Calculated properties

indium aluminum phosphide InAlP2 [#115], Sb substitutional on In (Sb_{In}) / DD-RSH-CAM (remark: a charge may not be stable) / charge-state transition level (0/-1) referenced to the VBM 2.16 eV / charge-state transition level (0/-1) under the CBM 0.21 eV / charge-state transition level (-1/-2) referenced to the VBM 2.37 eV / charge-state transition level (-1/-2) under the CBM 0.01 eV
hafnium zirconium oxide HfZrO4 [#7], Sb substitutional on Hf (Sb_{Hf}), net spin 0 μB at charge -3 and 1 μB at charge -4, in a metastable form at charge -4 / DD-r2SCAN (remark: one charge is never the lowest (negative U); the same atoms are lower as another defect; the host itself traps this carrier about as well) / charge-state transition level (-3/-4) referenced to the VBM 5.92 eV / charge-state transition level (-3/-4) under the CBM 0.41 eV
an extra Ir atom in borosilicate glass with four B to 15 Si, mean over cells' lowest sites / r2SCAN+rVV10 on r2SCAN geometries (remark: not checked against measurements; the glass is a bond-switching model; inside a band) / charge-state transition level (+3/+2) referenced to the VBM -0.85 eV
low quartz (SiO2), Si-site vacancy adjacent to a Ge substitutional on Si (V_{Si}–Ge_{Si}), in its lowest form at each charge / DFT (r2SCAN) (remark: depends on the cell's size; not checked against measurements) / charge-state transition level (0/-1) referenced to the VBM 2.46 eV / pressure coefficient of ε(0/-1) − EV -185 meV/GPa / pressure dependence of the (0/-1) level depth below EC, d(EC − ET)/dP 278 meV/GPa
beta-Si3N4, N-site vacancy adjacent to a C substitutional on N (V_{N}–C_{N}), on the N site with 3 Si neighbours at a mean 1.73 Å and the N site with 3 Si neighbours at a mean 1.74 Å, net spin 0 μB at charge +2 and 1 μB at charge +1, in a metastable form at charge +1 / hybrid DFT (HSE06) (remark: one charge is never the lowest (negative U)) / charge-state transition level (+2/+1) referenced to the VBM 1.46 eV / charge-state transition level (+2/+1) under the CBM 4.31 eV
zinc-blende GaP [F-43m], vacancy of Ga, net spin 1 μB at charge -2 and 0 μB at charge -3 / DFT (r2SCAN) (remark: this method missed its lab check) / charge-state transition level (-2/-3) referenced to the VBM 0.91 eV / charge-state transition level (-2/-3) under the CBM 0.93 eV
zircon (ZrSiO4), Rh substitutional on Zr (Rh_{Zr}) / hybrid DFT (HSE06) (remark: less sure for a partly filled d or f shell; the host's gap may be too narrow) / charge-state transition level (+1/0) referenced to the VBM 0.56 eV / charge-state transition level (+1/0) under the CBM 5.90 eV / charge-state transition level (0/-1) referenced to the VBM 1.69 eV / charge-state transition level (0/-1) under the CBM 4.77 eV / charge-state transition level (-1/-2) referenced to the VBM 4.10 eV / charge-state transition level (-1/-2) under the CBM 2.36 eV
alpha-Al2O3 [R-3c], Zn on Al's site next to a vacancy of O, in its lowest form at each charge / DD-r2SCAN (remark: not checked against measurements) / charge-state transition level (0/-1) referenced to the VBM 5.17 eV / pressure coefficient of ε(0/-1) − EV -3 meV/GPa / pressure dependence of the (0/-1) level depth below EC, d(EC − ET)/dP 53 meV/GPa
MgZnSe2 [P-4m2], W on Mg's site, an ordered alloy / r2SCAN+rVV10 with HSE06 band edges (remark: spin-orbit coupling matters here, and is left out; less sure for a partly filled d or f shell; the host's gap may be too narrow) / charge-state transition level (+2/+1) referenced to the VBM 1.55 eV / charge-state transition level (+2/+1) under the CBM 1.39 eV
hexagonal La2O3 [#164], Fe substitutional on La (Fe_{La}), net spin 5 μB at charge +4 and 4 μB at charge +3 / DD-r2SCAN (remark: the same atoms are lower as another defect; may be a broken-symmetry spin state; the host itself traps this carrier about as well) / charge-state transition level (+4/+3) referenced to the VBM 0.47 eV / charge-state transition level (+4/+3) under the CBM 5.56 eV
Al2SbAs [P-4m2], C on Al's site, an ordered alloy / r2SCAN+rVV10 with HSE06 band edges (remark: spin-orbit coupling matters here, and is left out; this method missed its lab check) / charge-state transition level (+1/0) referenced to the VBM 0.81 eV / charge-state transition level (+1/0) under the CBM 0.52 eV / charge-state transition level (0/-1) referenced to the VBM 1.17 eV / charge-state transition level (0/-1) under the CBM 0.17 eV
monoclinic HfO2 [#14], oxygen divacancy (V_{O}–V_{O}), on the O site with 4 Hf neighbours at a mean 2.20 Å and the O site with 4 Hf neighbours at a mean 2.20 Å, net spin 0 μB at charge -2 and 1 μB at charge -3 / HISS (remark: the spin is unsure; this method missed its lab check) / charge-state transition level (-2/-3) referenced to the VBM 6.37 eV / charge-state transition level (-2/-3) under the CBM 0.20 eV
hexagonal GeO2, Ge-site vacancy (V_{Ge}), net spin 0 μB at charge 0 and 1 μB at charge -1, in a metastable form at charge -1 / DFT (r2SCAN) (remark: one charge is never the lowest (negative U); this method missed its lab check) / charge-state transition level (0/-1) referenced to the VBM 4.00 eV / charge-state transition level (0/-1) under the CBM 0.22 eV
bixbyite In2O3, In-site vacancy adjacent to a Ga substitutional on In (V_{In}–Ga_{In}), in its lowest form at each charge / DD-r2SCAN (remark: not checked against measurements) / charge-state transition level (0/-1) referenced to the VBM 2.60 eV / pressure coefficient of ε(0/-1) − EV -13 meV/GPa / pressure dependence of the (0/-1) level depth below EC, d(EC − ET)/dP 49 meV/GPa
Nb on In's site in free-standing monolayer InSe / r2SCAN+rVV10 (remark: such values missed their lab check) / charge-state transition level (0/-1) referenced to the VBM 2.26 eV / charge-state transition level (0/-1) under the CBM -0.19 eV / charge-state transition energy E(0/-1) on the absolute vacuum scale -4.01 eV
zinc-blende ZnS, Ti substitutional on Zn (Ti_{Zn}), in its lowest form at each charge / hybrid DFT (HSE06) (remark: not checked against measurements) / charge-state transition level (+2/+1) referenced to the VBM 0.66 eV / pressure coefficient of ε(+2/+1) − EV -31 meV/GPa / pressure dependence of the (+2/+1) level depth below EC, d(EC − ET)/dP 94 meV/GPa
diamond cubic Si [#227], substitutional C atom adjacent to a substitutional Bi atom (C_{Si}–Bi_{Si}), in its lowest form at each charge / DFT (r2SCAN) / charge-state transition level (0/-1) referenced to the VBM 0.72 eV / pressure coefficient of ε(0/-1) − EV -3 meV/GPa / pressure dependence of the (0/-1) level depth below EC, d(EC − ET)/dP -15 meV/GPa
B4C [#8], interstitial Pt atom (Pt_{i}) / DD-RSH-CAM (remark: a lower state may be missing; spin-orbit coupling matters here, and is left out; less sure for a partly filled d or f shell; this method missed its lab check) / charge-state transition level (+2/+1) referenced to the VBM 0.47 eV / charge-state transition level (+2/+1) under the CBM 3.55 eV / charge-state transition level (+1/0) referenced to the VBM 0.98 eV / charge-state transition level (+1/0) under the CBM 3.03 eV / charge-state transition level (0/-2) referenced to the VBM 3.19 eV / charge-state transition level (0/-2) under the CBM 0.82 eV
ferroelectric LiNbO3, Rh substitutional on Nb (Rh_{Nb}) / r2SCAN with HSE06 band edges (remark: less sure for a partly filled d or f shell; the host's gap is unsure) / charge-state transition level (+2/+1) referenced to the VBM 0.92 eV / charge-state transition level (+2/+1) under the CBM 4.11 eV / charge-state transition level (+1/0) referenced to the VBM 1.96 eV / charge-state transition level (+1/0) under the CBM 3.07 eV / charge-state transition level (0/-1) referenced to the VBM 2.26 eV / charge-state transition level (0/-1) under the CBM 2.77 eV
zinc-blende CdTe [#216], Ag substitutional on Cd (Ag_{Cd}) / r2SCAN+rVV10 with HSE06 band edges (remark: spin-orbit coupling matters here, and is left out; less sure for a partly filled d or f shell; this method missed its lab check) / charge-state transition level (0/-1) referenced to the VBM 0.18 eV / charge-state transition level (0/-1) under the CBM 1.39 eV; vs observed: CdTe (F-43m): defect level above the valence band = 108 meV (for Ag, substitutional acceptor, photoluminescence), defect level above the valence band = 108 meV (for Ag, acceptor)
gallium aluminum phosphide GaAl3P4 [#215], interstitial W atom (W_{i}), an ordered alloy / hybrid DFT (HSE06) (remark: a lower state may be missing; spin-orbit coupling matters here, and is left out; less sure for a partly filled d or f shell; a charge may not be stable; this method missed its lab check) / charge-state transition level (+3/+2) referenced to the VBM 0.13 eV / charge-state transition level (+3/+2) under the CBM 2.18 eV
zinc-blende InSb [#216], Sr substitutional on In (Sr_{In}) / hybrid DFT (HSE06) (remark: an unsure finite-size correction; spin-orbit coupling matters here, and is left out; this method missed its lab check) / charge-state transition level (0/-1) referenced to the VBM 0.16 eV / charge-state transition level (0/-1) under the CBM 0.20 eV
Si2CN4 [#41], interstitial W atom (W_{i}) / DD-RSH-CAM (remark: a lower state may be missing; spin-orbit coupling matters here, and is left out; less sure for a partly filled d or f shell; this method missed its lab check) / charge-state transition level (+2/+1) referenced to the VBM 2.15 eV / charge-state transition level (+2/+1) under the CBM 5.31 eV / charge-state transition level (+1/0) referenced to the VBM 3.10 eV / charge-state transition level (+1/0) under the CBM 4.36 eV / charge-state transition level (0/-1) referenced to the VBM 4.96 eV / charge-state transition level (0/-1) under the CBM 2.49 eV
amorphous La2Hf2O7 with one added Co atom, mean over cells' lowest sites / r2SCAN+rVV10 on r2SCAN geometries (remark: not checked against measurements; a learned potential made the glass) / charge-state transition level (+3/+2) referenced to the VBM 1.03 eV / charge-state transition level (+2/+1) referenced to the VBM 2.50 eV / charge-state transition level (+1/0) referenced to the VBM 3.11 eV / charge-state transition level (0/-1) referenced to the VBM 3.32 eV